Computed values

Compound	Space group	Functional	Result
CeCu6O8Br	Fm-3m	r²SCAN	average Bader volume of Ce 14.3 Å^3; average Bader volume of Cu 10.6 Å^3; average Bader volume of O 11.2 Å^3; average Bader volume of Br 32.2 Å^3
Mn2Ni3Pt2	C2/m	r²SCAN	average Bader volume of Mn 10.2 Å^3; average Bader volume of Ni 11.2 Å^3; average Bader volume of Pt 18.1 Å^3
orthorhombic Lu4Zn5Ge6	Cmc2_1	r²SCAN	average Bader volume of Lu 15.4 Å^3; average Bader volume of Zn 15.4 Å^3; average Bader volume of Ge 24.4 Å^3
monoclinic Ca5Pd2	C2/c	r²SCAN	average Bader volume of Ca 19.4 Å^3; average Bader volume of Pd 56.7 Å^3
tetragonal Ag2AuAl	I4/mmm	r²SCAN	average Bader volume of Ag 17.0 Å^3; average Bader volume of Au 22.8 Å^3; average Bader volume of Al 9.8 Å^3
Pr3Au3Sb4	I-43d	r2SCAN+rVV10	average Bader volume of Pr 20.8 Å^3; average Bader volume of Au 24.7 Å^3; average Bader volume of Sb 29.9 Å^3
monoclinic Sr2BiScO6	P2_1/c	r²SCAN	average Bader volume of Sr 16.4 Å^3; average Bader volume of Bi 12.0 Å^3; average Bader volume of Sc 8.3 Å^3; average Bader volume of O 14.2 Å^3
orthorhombic RbBaTaS4	Pnma	r2SCAN+rVV10	average Bader volume of Rb 28.1 Å^3; average Bader volume of Ba 26.9 Å^3; average Bader volume of Ta 14.3 Å^3; average Bader volume of S 33.7 Å^3
monoclinic K2NaSbCl6	P2_1/c	r2SCAN+rVV10	average Bader volume of K 21.2 Å^3; average Bader volume of Na 9.0 Å^3; average Bader volume of Sb 18.3 Å^3; average Bader volume of Cl 34.2 Å^3
orthorhombic Ti6Rh5Pt	Immm	r²SCAN	average Bader volume of Ti 9.7 Å^3; average Bader volume of Rh 19.6 Å^3; average Bader volume of Pt 21.9 Å^3
BaPd2Si2	C2/m	r²SCAN	average Bader volume of Ba 28.4 Å^3; average Bader volume of Pd 21.4 Å^3; average Bader volume of Si 20.8 Å^3
triclinic KCu2SnF8	P-1	r2SCAN+U	average Bader volume of K 19.6 Å^3; average Bader volume of Cu 12.7 Å^3; average Bader volume of Sn 9.3 Å^3; average Bader volume of F 15.3 Å^3
monoclinic Hf2Pd4Au3	C2/m	r²SCAN	average Bader volume of Hf 12.5 Å^3; average Bader volume of Pd 16.8 Å^3; average Bader volume of Au 19.0 Å^3
tetragonal KLi2PSe4	I-42m	r2SCAN+rVV10	average Bader volume of K 20.1 Å^3; average Bader volume of Li 4.2 Å^3; average Bader volume of P 14.7 Å^3; average Bader volume of Se 37.8 Å^3
rhombohedral Ti3Rh4Au	R-3m	r²SCAN	average Bader volume of Ti 9.2 Å^3; average Bader volume of Rh 18.1 Å^3; average Bader volume of Au 18.9 Å^3
Sr2Cu	C2/m	r²SCAN	average Bader volume of Sr 34.8 Å^3; average Bader volume of Cu 43.5 Å^3
monoclinic AuNpI5	C2/c	r2SCAN+rVV10	average Bader volume of Au 29.2 Å^3; average Bader volume of Np 20.9 Å^3; average Bader volume of I 47.3 Å^3
monoclinic SrAlTaO5	C2/c	r²SCAN	average Bader volume of Sr 16.8 Å^3; average Bader volume of Al 3.6 Å^3; average Bader volume of Ta 8.8 Å^3; average Bader volume of O 15.4 Å^3
orthorhombic YZr5Si5O20(PO4)	C222	r²SCAN	average Bader volume of Y 11.2 Å^3; average Bader volume of Zr 9.7 Å^3; average Bader volume of Si 2.8 Å^3; average Bader volume of P 2.7 Å^3; average Bader volume of O 13.5 Å^3
tetragonal NdNi2P2	I4/mmm	r²SCAN	average Bader volume of Nd 17.5 Å^3; average Bader volume of Ni 11.5 Å^3; average Bader volume of P 16.6 Å^3
monoclinic MgNb2Rh3Sb3	Cc	r²SCAN	average Bader volume of Mg 6.0 Å^3; average Bader volume of Nb 15.3 Å^3; average Bader volume of Rh 21.6 Å^3; average Bader volume of Sb 25.3 Å^3
orthorhombic ZnCrTiS4	Imma	r²SCAN	average Bader volume of Zn 13.3 Å^3; average Bader volume of Cr 9.8 Å^3; average Bader volume of Ti 9.5 Å^3; average Bader volume of S 24.0 Å^3
orthorhombic CaPdP2O7	Imma	r²SCAN	average Bader volume of Ca 12.5 Å^3; average Bader volume of Pd 15.6 Å^3; average Bader volume of P 2.8 Å^3; average Bader volume of O 14.9 Å^3
tetragonal TiTa3Nb4	P4/mmm	r²SCAN	average Bader volume of Ti 11.9 Å^3; average Bader volume of Ta 19.5 Å^3; average Bader volume of Nb 18.3 Å^3
monoclinic CaCuAg	P2_1/c	r²SCAN	average Bader volume of Ca 14.6 Å^3; average Bader volume of Cu 20.7 Å^3; average Bader volume of Ag 26.3 Å^3
triclinic SrFe2(P2O7)2	P-1	r2SCAN+U	average Bader volume of Sr 18.2 Å^3; average Bader volume of Fe 7.4 Å^3; average Bader volume of P 2.8 Å^3; average Bader volume of O 15.3 Å^3
monoclinic CsNpBS4	P2_1/m	r²SCAN	average Bader volume of Cs 37.8 Å^3; average Bader volume of Np 19.0 Å^3; average Bader volume of B 3.7 Å^3; average Bader volume of S 27.8 Å^3
tetragonal SrSnTa2O7	I-4m2	r²SCAN	average Bader volume of Sr 15.4 Å^3; average Bader volume of Sn 25.1 Å^3; average Bader volume of Ta 9.1 Å^3; average Bader volume of O 15.0 Å^3
orthorhombic NiPt3Ge	Pnma	r²SCAN	average Bader volume of Ni 10.0 Å^3; average Bader volume of Pt 17.0 Å^3; average Bader volume of Ge 11.3 Å^3
monoclinic PrP5 (praseodymium pentaphosphide)	P2_1/m	r²SCAN	average Bader volume of Pr 20.9 Å^3; average Bader volume of P 22.1 Å^3
Sr2YbTaO6	P21/c	r²SCAN	average Bader volume of Sr 16.4 Å^3; average Bader volume of Yb 11.8 Å^3; average Bader volume of Ta 8.9 Å^3; average Bader volume of O 14.1 Å^3
PtCrHfO6	P42nm	r²SCAN	average Bader volume of Pt 12.4 Å^3; average Bader volume of Cr 7.0 Å^3; average Bader volume of Hf 9.8 Å^3; average Bader volume of O 11.6 Å^3